Within DD-r2SCAN, Sr on Hf's site next to a vacancy of O in monoclinic HfO2 (space group P21/c) (on the O site with 3 Hf neighbours at a mean 2.08 Å, net spin 0 μB at charge 0 and 1 μB at charge -1) (remark: the host also self-traps holes; such values missed their lab check) is found to have a vertical luminescence energy for valence-band hole capture, initial defect charge -1 of 3.42 eV and a vertical excitation energy from the VBM to the defect level, initial charge state 0 of 6.20 eV.
An ordered monolayer of the thiol C12H23F3S (R-SH → RS* + H*, R = 12,12,12-trifluorododecyl, H* on a surface anion) on bare (10-10) surface of AlN was studied in optB88-vdW on rev-vdW-DF2 geometries (remark: this kind of calculation missed its lab check), where its most favourable monolayer density in terms of energy per molecule (of 2.59, 3.24 and 4.32) equals 3.24 molecules/nm².
A C atom (bonded to O and 2 C, and to Ru of the surface; one of 2 alike) of intact adsorbed 2,2,6,6-tetramethyl-3,5-heptanedione (enol) on clean Ru(0001) surface (θ = 0.63 nm⁻²) was studied in RPBE ΔSCF on r2SCAN+rVV10 geometries (remark: its lab check passed, but had no case like this), where its binding energy of the C 1s photoemission line (zero at the Fermi level, calibrated using one measured line) equals 284.99 eV.
Within r2SCAN+rVV10, a lone Os adatom at an A-type step edge on the Os(0001) surface (remark: this method missed its lab check on barriers) is found to have a descent saddle-point energy for the hop mechanism, relative to the upper-edge adsorption site of 1.067 eV and a Schwoebel barrier for hopping over the step edge (descent saddle less terrace saddle) of -0.061 eV.
Within harmonic transition-state theory on RPBE//rev-vdW-DF2, the reaction Cu(acac)2* → Cu(CH<sub>3</sub>C(O)CHC(CH<sub>2</sub>)O)(acac)* + H* on Al-terminated θ-CuAl<sub>2</sub>(001) precovered with 2.7 CH<sub>3</sub>CH(CH<sub>2</sub>)CH<sub>3</sub> per nm² (1.83 nm² cell, acac: acetylacetonate) (remark: the surface itself rearranges; the layer rearranges into a higher form than its reference, and a lower one may exist; it may split as it lands; the search may have missed a lower arrangement of the layer; may be too fast, as any rise to the separated fragments isn't counted) is found to have a log10(k<sub>f</sub>/s⁻¹) at 200 °C of -0.8, a log10(k<sub>f</sub>/s⁻¹) at 300 °C of 1.4 and a log10(k<sub>f</sub>/s⁻¹) at 400 °C of 2.9.
(La, V) co-doped rutile TiO<sub>2</sub> with 1 La and 1 V on Ti sites in 16 formula units (lowest-energy configuration found, relaxed to zero stress, space group P1, parent rutile axes with a ≤ b) was studied in PBEsol on r2SCAN+rVV10 geometries (remark: this method missed its lab check; the rutile cell is partly reconstructed; the rutile cell can't hold a distortion that may lower it), where its clamped-ion permittivity ε<sub>∞</sub>,a equals 6.82, its high-frequency dielectric constant along b equals 6.84 and its high-frequency dielectric constant along c equals 8.12.
Al(111) with Ti on 1/4 of the lattice sites of the first layer was studied in r2SCAN+rVV10 (remark: the added element's arrangement is assumed), where its d-band center of surface-layer Ti relative to the Fermi level equals 1.06 eV.
Within RPBE on r2SCAN geometries, the recoil ejection of F from the surface of Mo(110), with half a layer of O in threefold hollows (2×1), then modified (added F: 7.2 per nm²) (F atom 0.02 Å below the topmost atom, with 3 F-Mo bonds to the surface, recoil along the outward surface normal, 1.12 nm² cell, 0 K) (remark: the same calculation in r2SCAN missed its lab check on differences between elements' cohesive energies) is found to have an E<sub>removal</sub> (neutral F to infinite separation, unrelaxed) of 4.32 eV.
Within HSE06 on r2SCAN geometries, an O atom (bonded to 2 In and 2 Ga; 3.30 Å from the defect) at interstitial H (charge +1; as a hydroxyl; nearest metals Ga at 2.5 Å, In at 2.6 Å, In at 2.9 Å, In at 3.0 Å and In at 3.1 Å) in amorphous indium-gallium oxide (3:1 In:Ga) (remark: such values missed their lab check; a learned potential made the glass) is found to have a ¹⁷O quadrupole coupling C_Q (eQV_zz/h) of -3.70 MHz.
Within r2SCAN+rVV10, initially bare W(110), after adsorbing 1.2 I per nm² (0.85 nm² cell) is found to have a broken back-bond count per simulation cell of 0.
a near-interfacial As vacancy in the HfO<sub>2</sub>/GaAs(001) heterostructure (Ga-terminated substrate) (interface 1 (HfO<sub>2</sub> on the upper cation-terminated (001) face of GaAs), 7.6 Å into GaAs, bonded to 4 Ga) was studied in TASK (remark: one site in one model; a metastable level in HSE06; includes a wider rearrangement of the stack; the same calculation in HSE06 missed its lab check), where its E<sub>t</sub> − E<sub>v</sub> (-1/-2), GaAs equals 1.50 eV.
a slab model of the tetragonal ZrO<sub>2</sub> (110) surface (P42/nmc, free-standing, 6 cation layers) (indexing cell 3.6 Å × 3.6 Å × 5.2 Å, NH<sub>3</sub> uptake of 2 per 26 Å² per side) was studied in LDA on r2SCAN+rVV10 geometries (remark: not checked against measurements; the bare film is only metastable; it may have no barrier to the lower form; only metastable), where its binding energy per adsorbed NH<sub>3</sub> relative to the pristine film (negative for favorable binding) equals -1.417 eV.
The band of the wag of NH2 bonded to Hf and Si (mixed with the rock of NH2 bonded to Si; the 3rd highest in wavenumber of 4 such; one mode per cell) at the reacting site after the step N-H* + HfBr4 → N-HfBr3* + HBr on β-Si<sub>3</sub>N<sub>4</sub>(0001) (NH<sub>2</sub>: 6.0 nm⁻², NH: 6.0 nm⁻²) (1.5 nm² per periodic cell) was studied in rev-vdW-DF2 (remark: not checked against measurements; the product may have lower forms), where its IR band intensity per simulation cell (electric field along the surface normal) equals 52 km/mol.
a 4-layer stack of MoSi2N4 in AbBcBbA BcCaCcB CaAbAaC BcCaCcB stacking (stacking order: bottom → top, anions: uppercase) was studied in rev-vdW-DF2 with spin-orbit coupling (remark: not checked against measurements), where its layer-projected weight of the conduction band minimum (CBM) on layer 1 from the bottom equals 0.00 %, its layer-projected weight of the conduction band minimum (CBM) on layer 2 from the bottom equals 0.00 %, its layer-projected weight of the conduction band minimum (CBM) on layer 3 from the bottom equals 100 % and its layer-projected weight of the conduction band minimum (CBM) on layer 4 from the bottom equals 0.00 %.
Within transition-state theory on r2SCAN+rVV10, a single Ti atom adsorbed at the B step edge (triangular microfacet) of Ir(111) (remark: this method missed its lab check on barriers; the program warned about an electronic state) is found to have a terrace hopping rate per path at 25 °C of 680000 s⁻¹, a terrace hopping rate per path at 100 °C of 1.5e+07 s⁻¹, a terrace hopping rate per path at 250 °C of 5.2e+08 s⁻¹ and a terrace hopping rate per path at 400 °C of 3.7e+09 s⁻¹.
Within r²SCAN, orthorhombic antipolar ZrO<sub>2</sub> (space group No. 61, Pbca) containing europium on 12.5% of its cation sites and charge-balancing oxygen vacancies on 3.12% of its O sites (relaxed lattice parameters and positions (zero stress), one Zr<sub>28</sub>Eu<sub>4</sub>O<sub>62</sub> SQS, no configurational averaging) (remark: not checked against measurements) is found to have a shortest lattice parameter of the pseudocubic cell of 5.121 angstrom, an intermediate pseudo-cubic cell parameter of 5.172 angstrom and a longest pseudocubic lattice parameter of 5.267 angstrom.
An In atom (bonded to 6 O; 3.59 Å from the defect) at an O vacancy with one H 3.2 Å away (charge -1; as H on metal; the missing O was bonded to 1 In and 2 Ga; the metals nearest to the vacant site are In at 1.7 Å, Ga at 1.7 Å, Ga at 2.2 Å, Ga at 2.6 Å and Ga at 3.5 Å) in amorphous indium-gallium oxide (1:1 In:Ga) was studied in LAK on r2SCAN geometries (remark: such values missed their lab check, which had only other elements; a learned potential made the glass; metals trap two of the electrons, and in HSE06 such forms are almost never as stable as charge +1; includes a lasting rearrangement of the glass), where its ¹¹⁵In NQCC (C_Q) equals -243 MHz.
HCN/Mo<sub>3</sub>Si(110) (Si-terminated, Si precoverage 17.7 nm⁻²) (slab cell with a surface area of 1.35 nm²) was studied in rev-vdW-DF2 (remark: the search may have missed a lower arrangement of the layer), where its shortest C–Si bond length between adsorbate and surface equals 1.93 angstrom, its shortest N–Si bond length between adsorbate and surface equals 1.77 angstrom, its C-H bond length of the adsorbed species equals 1.10 angstrom and its C-N bond length of the adsorbed species equals 1.50 angstrom.
An O atom (in C6H14AlO2; bonded to C and Al; accepting an H bond from O; one of 2 alike) of the adsorbed product of the step O-H* + Al(OiPr)3 → O-Al(OiPr)2* + iPrOH on hydroxylated α-Al<sub>2</sub>O<sub>3</sub>(0001) surface with 15.3 bridging OH groups per nm² (θ = 0.73 nm⁻²) was studied in r2SCAN on r2SCAN+rVV10 geometries (remark: the product may have lower forms), where its Bader charge on O in the ground state equals -1.38 e, its Bader charge of O with the core hole (hole charge included) equals -0.78 e and its increase in the adsorbate's Bader electron population with the core hole (an overestimate of the charge transfer) equals 0.13.
Within harmonic transition-state theory on RPBE//rev-vdW-DF2, the reaction Co(iPr-amd)* + O* → Co* + CH3CH(CH3)NC(CH3)(O)NCH(CH3)CH3* on Co(0001) (iPr-amd: N,N'-diisopropylacetamidinate) (remark: the path's real top is probably higher; only an estimate, as no saddle converged) is found to have a log10 of the forward rate constant in site⁻¹ s⁻¹ at 200 °C and unit coverages of -12.9, a log10 of the forward rate constant in site⁻¹ s⁻¹ at 300 °C and unit coverages of -8.6, a log10 of the forward rate constant in site⁻¹ s⁻¹ at 400 °C and unit coverages of -5.6 and a log10 of the reverse rate constant in s⁻¹ at 300 °C, per site at unit coverages of 8.0.
A Zn atom (bonded to 4 O at 1.91 to 2.04 Å) in amorphous multicomponent oxide with In, Ga and Zn cations in a mole ratio of 1:2:1 (non-defective cell, melt-quench realization 6) was studied in LAK on r2SCAN geometries (remark: such values missed their lab check; a learned potential made the glass), where its ⁶⁷Zn C_Q equals -15.9 MHz.
Within r2SCAN+rVV10 on r2SCAN geometries, one impact of a neutral 25 eV Ar atom on CH<sub>3</sub>-saturated Si(111), one CH<sub>3</sub> per top Si (incidence along the normal, impact parameter b = 0.96 Å to H at height 2.3 Å above the top and b = 0.99 Å to H at height 2.3 Å above the top, aimed 0.1 Å from the highest Si atom, slab at 0 K, at maximum projectile force) (remark: not checked against measurements; one trajectory, not a mean) is found to have a potential energy V (zero for the slab at rest with the projectile far away) of 8.20 eV.
An O vacancy (charge 0; 2.9 Å into the amorphous HfO2 from the SiO2/HfO2 interface nearest the channel's upper face; nearest its centre are Hf at 2.1 Å, Hf at 2.1 Å and Hf at 2.2 Å) in a stack of HfO<sub>2</sub>/SiO<sub>2</sub> on a (110)-oriented silicon substrate was studied in PBEsol on HSE06 geometries (remark: atoms' shifts narrowly missed their lab check; one small model of the interface), where its defect-induced ΔE<sub>B</sub>(Hf 4f) (initial state, one atom 2.1 Å from the defect center, lower of 2 distinct values there) equals -0.22 eV, its defect-induced Hf 4f BE shift without final-state effects (one atom 2.1 Å from the defect center, higher signed value of the 2 site types there) equals -0.07 eV, its defect-induced initial-state ΔE<sub>B</sub>(Hf 4f) for one atom at a distance of 2.2 Å from the defect center equals -0.24 eV, its defect-induced initial-state ΔE<sub>B</sub>(O 1s) for one atom at a distance of 2.4 Å from the defect center equals 0.06 eV, its defect-induced initial-state ΔE<sub>B</sub>(Hf 4f) for one atom at a distance of 2.5 Å from the defect center equals -0.20 eV and its defect-induced ΔE<sub>B</sub>(O 1s) (initial state, one atom 2.6 Å from the defect center, lower of 2 distinct values there) equals -0.02 eV.
The band of the rock of CH3 bonded to N (mixed with the umbrella of CH3 bonded to Si; the highest in wavenumber of 4 such; one mode per cell) at the reacting site before the step O-H* + O-SiMe2(NMe2)* → (O)2SiMe2* + HNMe2 (earlier: SiMe2(NMe2)2 binds at O-H and loses NMe2 as HNMe2) on amorphous InGaZnO<sub>4</sub> with a surface OH density of 6.9 nm⁻² (1.2 nm² per periodic cell) was studied in GGA-PBEsol (remark: not checked against measurements; one small patch, and a learned potential made the glass; rough, from few k-points), where its integrated IR absorption intensity per cell, summed over both in-plane polarisations equals 18 km/mol.
Within PBEsol ΔSCF on r2SCAN geometries, the complex formed by the Li interstitial and a Mg dopant on a Ga site in zinc-blende gallium(III) arsenide (space group F-43m) (charge 0, atom: As with 3 Ga at 2.45 to 2.46 Å, 1 Li at 2.48 Å and 1 Mg at 2.60 Å, 2.5 Å from the defect) (remark: such values missed their lab check; one k-point can split like atoms by about 0.3 eV) is found to have an As 3d core-level binding energy shift from the defect-free crystal of -0.24 eV.
the reaction CH3CHO* → CH3CO* + H* on Pt(111) was studied in optB88-vdW//rev-vdW-DF2 (remark: the same calculation in rev-vdW-DF2 missed its lab check), where its barrier height from the adsorbed reactant to the transition state equals 0.13 eV and its transition-state energy relative to the gas-phase reactant equals -0.44 eV.
Within B3LYP-D4/C-PCM, the first transition state in the aqueous cleavage of the Hf-O bond of Hf(OH)3-OHf(OH)3 (a cluster model of HfO2) by F⁻ (2 further explicit waters, etchant at 1 mol/L, a path on which the metal first binds the new group; at this point: Hf-F forms) is found to have a distance between the central Hf and the leaving O of 2.020 angstrom, an abs(ν<sub>imag</sub>) of 98 cm-1, a length of the partially formed Hf-F bond of 2.870 angstrom and an entering group–reaction centre–leaving group angle of 77 deg.
Within ωB97M-V//ωB97X-D3(BJ), dissociation of hexafluoroacetylacetonate from Pd(NH<sub>2</sub>)(hfac) in the gas phase (hfac: hexafluoroacetylacetonato) (remark: not checked against measurements) is found to have a bond dissociation energy at 0 K of 3.04 eV.
A Cd dopant on a Ga site in monoclinic gallium(III) oxide (Ga_oct site, defect charge -1) was studied in GGA-PBEsol, where its 5th to 6th shortest Cd–O interatomic distance equals 2.31 angstrom and its bond-stretching force constant k between Cd and its 5th through 6th closest O atoms equals 3.1 eV/Å².
A C atom (bonded to 3 H and C) of intact adsorbed EtOH on TiO<sub>2</sub>(001) (anatase, hydroxylated, terminal OH at 4.7 nm⁻²) (θ = 0.78 nm⁻²) was studied in PBEsol ΔSCF on r2SCAN+rVV10 geometries (remark: the real surface's full reconstruction is left out), where its C 1s BE (vs. E<sub>vac</sub> of the adsorbate-free surface, one-point calibration to experiment) equals 290.43 eV.
the surface reaction CH<sub>2</sub>CN* → CHCN* + H* over η2-CuAl(001) (Al/Cu termination, b < c < a setting) was studied in harmonic transition-state theory on rev-vdW-DF2 (remark: this method missed its lab check on barriers), where its log10(k<sub>f</sub>/s⁻¹) at 200 °C equals 1.9, its log10(k<sub>f</sub>/s⁻¹) at 300 °C equals 3.9, its log10(k<sub>f</sub>/s⁻¹) at 400 °C equals 5.2 and its log10 of the reverse rate constant in s⁻¹ at 300 °C, per site at unit coverages equals 5.7.
An O atom (bonded to 3 In and 1 Ga; 3.59 Å from the defect) at interstitial H (charge -1; as H on metal; nearest metals In at 1.8 Å, Zn at 2.7 Å, In at 2.9 Å, In at 3.3 Å and Ga at 3.3 Å) in amorphous multicomponent oxide with In, Ga and Zn cations in a mole ratio of 10:1:1 was studied in HSE06 on r2SCAN geometries (remark: such values missed their lab check; a learned potential made the glass; the structure isn't a minimum in HSE06; usually not the lowest form at this charge), where its ¹⁷O quadrupole coupling C_Q (eQV_zz/h) equals -2.43 MHz.